Calculated properties

With r2SCAN, we obtain for Y4C3 in I-43d a density of 5.32 g/cc and a cohesive energy per atom of 6.01 eV/atom. With PBEsol, we obtain for Ta4Ge3As5 in P-42m a density of 10.86 g/cc, a formation energy with respect to competing phases of 59 meV per atom and a N(EF) of 0.28 per eV per atom. With r2SCAN, we obtain for the InIr2Sb (10-10) surface in P-6m2 a surface energy σ of 1.22 J m⁻². With r2SCAN+rVV10, we obtain for CoLiK2H6 in R-3m a K0 of 31 GPa. With r2SCAN, with independent particles, we obtain for Sn2Pt6B in Fm-3m a k (film, λ = 193 nm) of 2.09 and an optical constant n of the film at a wavelength of 193 nm of 1.86. With r2SCAN+U, we obtain for Cu2V2O7 in P-1 (remark: without LO-TO splitting) a highest Γ-point phonon frequency of 975 cm^-1. Calculations on Na5AlP2O8F2 in P-3 with at 0 K, the Pockels tensor yield a largest clamped electro-optic coefficient of 0.00 pm/V, a largest clamped electro-optic figure of merit n³r/ε with ε along the field of 0.00 pm/V and a constant-strain EO figure of merit n³r in the most favorable direction of 0.0 pm/V. With r2SCAN, we obtain for CaLuHf2N4 in Imma a modulus of rigidity (G) of 165 GPa and an elastic modulus (E) of 392 GPa. With HSE06, we obtain for NbTiBaTlO6 in R3m a magnetization M of 0.00 μB/atom. With G0W0 from r2SCAN, with spin-orbit coupling where it matters, at 300 K, we obtain for NaNbS2 in P63/mmc a DOS mass of electrons mde from G0W0 quasiparticle bands of 2.26 m0. Calculations on Re2MoTi in I4/mmm with r2SCAN, for the best-conducting or the mean polarisation (remark: above a zero of ε1 at 0.59 eV that is too damped to count) yield a lowest plasmon excitation energy (polarization-averaged or polarized along the best-conducting direction) of 12.65 eV. Calculations on Cd2Hf2(CN2)3N2 in R-3m with r2SCAN yield a magnetization M of 0.00 μB/atom. With r2SCAN's bands fitted to HSE06's (with spin-orbit coupling), we obtain for TlInSe2 in R-3m (temperature: 600, bands: hse06, carriers: electrons, doping: 19) an input bandgap (HSE06+SOC) of 0.34 eV. With r2SCAN, we obtain for Y4SbTe3 in P-3m1 an enthalpy of formation of -1.54 eV/atom. With r2SCANh, we obtain for TaSn2Pb4AsO13 in C2 a calculated direct band gap of 2.57 eV, a density of 8.90 g/cc and a formation energy with respect to competing phases of 43 meV per atom. With r2SCAN, we obtain for the Ti3CuS6 (2-1-16) surface in R-3 a surface energy σ of 0.37 J m⁻². Calculations on Mg9Sr8Na7 in P-3m1 with r2SCAN, harmonic yield a r2SCAN-calculated lowest optical vibrational frequency at Γ (minus sign for imaginary modes) of 31 cm^-1, a r2SCAN maximum zone-center phonon frequency without the nonanalytic correction of 219 cm^-1, a lowest r2SCAN phonon frequency at zone-boundary points q = G/2 (negative if imaginary) of 14 cm^-1, a max. imag. phonon freq. (r2SCAN, listed as negative, 0 if none) of 0 cm^-1, a highest frequency in the r²SCAN phonon dispersion of 219 cm^-1 and a mean phonon wavenumber at the r²SCAN level of 114 cm^-1. With r2SCAN, we obtain for MnPd3 in I4/mmm a density of 10.39 g/cc, a formation energy with respect to competing phases of 15 meV per atom, a cohesive energy per atom of 4.23 eV/atom and a N(EF) of 0.65 per eV per atom. With vdW-DF3-opt2, we obtain for lithium borocarbide in R3m an enthalpy of formation of -0.33 eV/atom. With rev-vdW-DF2, we obtain for AgBr2 in P4/nmm a magnetization M of 0.00 μB/atom. With isotropic Eliashberg theory in r2SCAN, we obtain for Nb in Im-3m an isotropic Eliashberg Tc (r2SCAN, SOC-corrected where applicable) of 16.5 K. With r2SCAN, we obtain for Ca2C3 in I-43d a magnetization M of 0.00 μB/atom. Calculations on BiSn3Li8Na4 in Pm-3m with r2SCAN yield a polarised reflectance contrast ΔR at 633 nm of 0 points, a mean imaginary relative permittivity ε″ due to interband transitions in the 800–2500 nm range of 10.1, an average C_abs/V of a small sphere in water (λ = 700–1350 nm) of 27.6 μm² per μm³ and an average C_abs/V of a small sphere in water (λ = 400–700 nm) of 4.2 μm² per μm³. With r2SCAN, we obtain for Y6C2O2N in P-3m1 a lowest plasma frequency ωp along any direction of 1.47 eV, an ωp (maximum over directions) of 3.70 eV, an a-axis plasma energy ħω_p of 3.70 eV, an ωp,b of 3.70 eV, an ωp,c of 1.47 eV and a √⟨v_F²⟩ of 5.29 10⁵ m/s. With Meep, on r2SCAN with the gap of HSE06, we obtain for AlReGe in P4/nmm a dense L/S contrast of the mask of 92.4 % and a mask's best-focus shift between two pitches of 5.0 nm. Calculations on gamma-FeO(OH) in Cmc21 with r2SCAN+U+rVV10 yield a magnetization M of 0.00 μB/atom. With r2SCAN, we obtain for the TcZr8 (2-1-13) surface in R-3 a work function φ of 4.09 eV. Calculations on PtSr2As2 in Immm with r2SCAN yield a density of 6.93 g/cc, a formation energy with respect to competing phases of 31 meV per atom, a cohesive energy per atom of 4.19 eV/atom and a N(EF) of 0.02 per eV per atom. Calculations on KTaMoO6 in P3 with r2SCAN yield an enthalpy of formation of -2.51 eV/atom. With r2SCAN, we obtain for Cu2MgSc in Fm-3m an electrical resistivity due to phonon scattering at 300 K in the direction of highest conductivity, calculated with r²SCAN of 13.66 μΩ·cm, a ρ_max/ρ_min over crystal directions in r2SCAN of 1.00, a ρph(77 K) from Ziman's formula with r2SCAN of 2.45 μΩ·cm, a phonon-limited temperature coefficient of resistivity α (r2SCAN, 300 K) of 0.356 % per K, a τ_Drude (300 K, r2SCAN) of 10.6 fs and an intraband plasma energy at the r2SCAN level of 5.81 eV. With r2SCAN+rVV10, we obtain for CoZn7Te8 in Pmm2 a maximum local magnetic moment of 2.28 Bohr magnetons, a saturation magnetic polarisation Js of 0.00 T and an energy gain of the FM state over the most stable alternative spin configuration of -79 meV per magnetic atom. Calculations on stannite CuZn2GaSe4 in I-42m with AMSET without the carriers' screening of phonons (r2SCAN's bands fitted to HSE06's, with spin-orbit coupling) yield a hole mobility at 600 K (AMSET) of 19 cm²/Vs, an AMSET power factor S²σ at optimal hole doping at 600 K of 16.4 μW/(cm K²), an AMSET thermopower at 600 K for 10¹⁹ cm⁻³ hole doping of 418 μV/K, a p-type zT_max at 600 K for an assumed κ_lat of 0.57, a second-best-axis μp at 600 K computed with AMSET of 18 cm²/Vs and an intrinsic hole–polar-phonon scattering rate at 600 K of 111.5 per ps.